First-principles data

RPBE gives a 3-atom Rh cluster on W(110), with half a layer of O in threefold hollows (2×1) (lowest form found, including any reaction with the surface) (remark: the same calculation in r2SCAN+rVV10 missed its lab check; it reacts with the surface, and a lower structure may well be missing) an Eb/n relative to isolated adatoms (positive = attractive) of 0.54 eV, an energy per atom above the bulk-metal reference of -0.03 eV and a cluster binding energy per atom with respect to atoms in vacuum (> 0 if bound) of 5.02 eV.
DFT (r2SCAN) predicts that an ordered alloy formed by replacing 1 out of every 2 Al atoms with Ga in AlN in P6_3mc (wurtzite phase, neutral AlGaN2 cell with P3m1 symmetry, Ga ordered in complete (0001) layers, under uniaxial tensile stress along [0001]) has a d_min(Ga–N) at peak stress (neighbor pairs of the unstrained lattice) of 1.94 Å, a longest Ga-N distance at maximum stress among pairs that are neighbours in the undeformed lattice of 2.31 Å, a d_min(Al–N) at peak stress (neighbor pairs of the unstrained lattice) of 1.9 Å and a longest Al-N distance at maximum stress among pairs that are neighbours in the undeformed lattice of 2.17 Å.
transition-state theory on r²SCAN+rVV10 gives H2O adsorbed on a full inhibitor layer of methanesulfonic acid (bound by MeSO3H → CH3SO3* + ½ H2; 5.4 per nm²) on clean Cu(111) (surface cell area 1.48 nm², p = 10 Pa) (remark: this method missed its lab check on layers' densities and losses; includes a rearrangement of the surface) a log₁₀ of the equilibrium fractional surface coverage of the undissociated molecule at 250 °C, reactions excluded of -7.2.
transition-state theory on r²SCAN+rVV10 predicts that the reaction HfCl4 → HfCl3* + Cl* at a full inhibitor layer of benzaldehyde (bound by benzaldehyde → C7H5O* + ½ H2; 2.5 per nm²) on bare Ru(0001) (1.57 nm² cell, gas at 10 Pa) (remark: not checked against measurements; the inhibitors move aside, over an unknown barrier; the product can fall back, so it assumes a further step that takes 1 s; with estimated vibrations) has a base-10 logarithm of the per-site net rate in s⁻¹ at 150 °C, assuming no competing reactions of -5.9, a base-10 logarithm of the per-site net rate in s⁻¹ at 250 °C, assuming no competing reactions of -6.1 and a base-10 logarithm of the per-site net rate in s⁻¹ at 350 °C, assuming no competing reactions of -7.2.
DLPNO-CCSD(T)/CBS//B3LYP-D4 plus ωB97M-V/SMD solvation predicts that the aqueous cleavage of the Si-O bond of SiF2-O in the ring SiF2O(SiH2O) (a cluster model of strained SiO2) by acid hydrolysis with H3O⁺ (with 3 extra explicit water molecules and 1 M etchant, via an associative route) (remark: this method missed its lab check; probably too high, as the hydronium must stay beside the bond) has a ΔGRC relative to isolated reactants (T = 25 °C) of 35.2 kJ mol⁻¹, a Gibbs free energy of the intermediate (adduct) relative to the separated reactants at 25 °C of 7.1 kJ mol⁻¹ and a Gibbs free energy of the product complex relative to the separated reactants at 25 °C of -75.3 kJ mol⁻¹.
PBEsol on HSE06 geometries predicts that Co in an interstitial position (Co_i) in 4H-SiC (4H polytype, charge 0, spin 1/2, about Cs symmetry, nucleus: C with 4 Si at 1.81 to 1.95 Å and 1 Co at 1.98 Å, 1.98 Å from the atom with the most spin) (remark: this charge is never the stable one) has a ¹³C isotropic hyperfine parameter a_iso of -1.53 MHz, an anisotropic ¹³C HFC A_aniso (A∥ = A_iso + 2A_aniso) of 3.77 MHz and an atomic spin population (Voronoi partitioning) of 0.035 electrons.
HSE06-D3(BJ)//r²SCAN+rVV10 predicts that the reaction Si3H8(g) → SiH(SiH3)2* + H* (dissociative adsorption; SiH(SiH3)2 goes to the Ge atom and H to the Si atom) at neighbouring atoms of two dimers in one row (bare Si and bare Ge) on clean Si(001)-(2×1) surface (lateral cell area of 2.36 nm²) (remark: r2SCAN+rVV10 missed its lab check on barriers; a state with two lone dangling bonds may have a lower, spin-polarized form) has a ΔE‡ (from the adsorbed state) of 0.57 eV, an ETS relative to separated reactants of -0.45 eV, a backward reaction barrier of 1.88 eV and an overall energy barrier (largest rise from any state to a later one) of 0.57 eV.
HSE06 (partly with r²SCAN force constants) + T-matrix and Boltzmann transport predicts that Mn in an interstitial position (Mn_i) in diamond (C) (charge state +1, free-carrier scattering neglected, defect concentration 1 × 10²⁰ cm⁻³) (remark: the same calculation in r2SCAN missed its lab check on dopants that give free carriers; from a small supercell, whose images affect the defect strongly) has a lattice contribution to thermal conductivity at room temperature including boundary scattering with Lb = 20 nm of 54.6 W/m·K, a lattice contribution to thermal conductivity at room temperature including boundary scattering with Lb = 100 nm of 117 W/m·K and a lattice contribution to thermal conductivity at room temperature including boundary scattering with Lb = 1000 nm of 173 W/m·K.
DFT (PBEsol) gives polar o-HfO2 with 6.25% of the cations replaced by Gd and 1.56% of the O sites left vacant as compensation ((111)-oriented film, ε = 0% (biaxial), one Hf30Gd2O63 special quasirandom structure, monodomain, x1 along the long cell axis, x3 along P referenced to fluorite) (remark: not checked against measurements) an out-of-plane d33,f of a substrate-clamped film of -1.92 pm/V.
LC-ωPBE-D3(BJ)/SMD//B3LYP-D4 gives the aqueous cleavage of the B-O bond of [B(OH)F2-OSiH3]⁻ (a cluster model of borosilicate glass) by water (3 further explicit waters, in pure water, dissociative path) (remark: this method missed its lab check; no saddle was found, so a constrained structure stands in for it; in ωB97M-V/SMD it lies below a neighboring minimum, so is no barrier from that side) a Gibbs energy of the B–O bond-forming transition state (TS2) at 25 °C measured from the reactants at infinite separation of 94.4 kJ mol⁻¹.
ωB97M-V/SMD//B3LYP-D4 gives the aqueous cleavage of the Ge-Si bond of GeH2(SiH3)-SiH3 (a cluster model of SiGe) by H2F3⁻ (3 further explicit waters, etchant at 1 mol/L, direct path with no adduct) (remark: this method missed its lab check) a ΔGRC relative to isolated reactants (T = 25 °C) of 31.1 kJ mol⁻¹, a G(TS) − G(separated reactants) for Ge–F bond making, Ge–Si bond breaking and 2 H transfers at 25 °C of 168.8 kJ mol⁻¹ and a Gibbs free energy of the product complex relative to the separated reactants at 25 °C of 20.0 kJ mol⁻¹.
a mean-field microkinetic model on RPBE//rev-vdW-DF2 (worse than guessing on published processes) gives the thermal ALD cycle MoO2Cl2 → purge → SiH4 → purge → H2 → purge for Mo3Si on the Si-terminated (110) surface of Mo3Si (doses: 10 Pa for 2 s then 100 Pa for 10 s then 100 Pa for 10 s, with 5 s purges) (remark: this model missed its lab check; some by-products' volatility is assumed; saturation is unsure, as dense layers rebuild the surface; self-limited growth, off the film's composition, with solid SiO2 favoured; the amount may depend on the film's assumed reach) a net number of Mo atoms deposited per unit area per cycle at 400 °C of 6.5 atoms/nm² and a net number of Si atoms deposited per unit area per cycle at 400 °C of 13 atoms/nm².
r²SCAN+rVV10//rev-vdW-DF2 gives AlH2(CH3O)(ads) on Al3Ta(110) with Al termination (remark: the same calculation in rev-vdW-DF2 missed its lab check on binding energies) a G_ads (harmonic), 10 Pa, 200 °C of -1.42 eV, a G_ads (harmonic), 10 Pa, 300 °C of -1.15 eV and a G_ads (harmonic), 10 Pa, 400 °C of -0.88 eV.
RPBE//rev-vdW-DF2 predicts that an atomic fluorine overlayer on the silicon-terminated (021) face of C49-TiSi2 (unit cell with a < c < b) (lateral cell area: 1.36 nm²) (remark: not checked against measurements) has an average formation energy per adsorbate at a coverage of 0.7 nm⁻², relative to gas-phase F2 of -3.71 eV, an average formation energy per adsorbate at a coverage of 2.2 nm⁻², relative to gas-phase F2 of -3.69 eV and an average formation energy per adsorbate at a coverage of 3.7 nm⁻², relative to gas-phase F2 of -3.71 eV.
hybrid DFT (HSE06) gives interstitial O in non-crystalline Ga2O3 (at a site where it rests at charge 0 as a peroxide ion, with O bonded to Ga at 1.93 Å, Ga at 1.95 Å, and O bonded to Ga at 1.93 Å, Fermi level at the conduction band minimum, against ½O2) (remark: a learned potential made the glass; not checked against measurements, and a related check on crystals missed; one site in one model) a ΔEf (charge 0) of 1.05 eV and a ΔEf (charge -2) of -1.43 eV.
rev-vdW-DF2 on r²SCAN+rVV10 geometries predicts that one CO2 molecule in SiO2 (amorphous) (at the minimum-energy site of one simulation cell, centre 3.04 Å from the closest atom of the guest-free glass, closest contact O···O = 3.04 Å) (remark: not checked against measurements; a learned potential made the glass) has an incorporation energy relative to the isolated gas species (negative if bound) of -0.48 eV.
DFT (PBEsol) gives wurtzite AlN alloyed with Ga and Gd at 12.5% and 12.5% of the cation sites, respectively (0 GPa, Al36Ga6Gd6N48 quasirandom supercell, single configuration) a static dielectric tensor component ε11 = ε22 at constant strain (3 ∥ c) of 9.82 and a static dielectric tensor component ε33 at fixed strain of 11.62.
DFT (r2SCAN) predicts that Si-terminated fluorite NiSi2(111) with a flat, clean surface (cut with its top layer 1.55 Å above the next (Si) layer, primitive surface cell) has a first interlayer spacing relaxation (negative if contracted) of -21.1 %.
B2GP-PLYP-D3(BJ)//ωB97X-D3(BJ) predicts that the gas-phase dissociative ionization e⁻ + SiEtCl3 → SiEtCl2 + Cl⁺ + 2 e⁻ (remark: not checked against measurements) has a thermodynamic threshold energy at 0 K of 17.62 eV.
HISS gives a silicon dangling bond back-bonded to three nitrogen atoms near the interface of Si3N4 on polar Al0.25Ga0.75N faces (1.0 Å into the amorphous Si3N4 from interface 2, the N face, (000-1), of Al0.25Ga0.75N against Si3N4, Fermi level at the VBM of Al0.25Ga0.75N, against H2 molecules) (remark: one site in one model; not checked against measurements) a defect formation energy with the hydrogen-passivated site as the starting structure, charge +1 of -1.81 eV, a defect formation energy with the hydrogen-passivated site as the starting structure, charge 0 of 1.77 eV and a defect formation energy with the hydrogen-passivated site as the starting structure, charge -1 of 5.79 eV.
hybrid DFT (HSE06) gives a Si atom (bonded to 1 H at 1.60 Å and 3 Si at 2.32 to 2.34 Å; bonded to the added H; 6.3 Å into the Si0.75Ge0.25 from the interface) at interstitial H (charge +1; 7.8 Å into the Si0.75Ge0.25 from the interface) in a stack of SiO2 on Si0.75Ge0.25(110) strained to Si (remark: one small model of the interface) a Si IAO charge (ground state) of 0.22 e.
RPBE//rev-vdW-DF2 predicts that the reaction Mo(EtCp)2* → Mo(cyclo[C(CHCH3)CHCHCHCH])(EtCp)* + H* on Mo(110) (remark: this method puts whole depositions too far uphill) has an energy of reaction with all species adsorbed separately of -0.56 eV.
ωB97M-V//ωB97X-D3(BJ) predicts that the gas-phase EI fragmentation TiF3(NH2) + e⁻ → [TiF2(NH2)]⁺ + F + 2e⁻ (remark: not checked against measurements) has a thermodynamic threshold energy at 0 K of 13.85 eV.
RPBE-D3//r²SCAN+rVV10 gives CO2 on β-Si3N4(0001) (6.0 F/nm², 6.0 NH/nm²) (non-dissociative adsorption, θ = 0.67 nm⁻²) (remark: not checked against measurements) an adsorbate binding energy Eb (more negative = stronger binding) of -0.21 eV.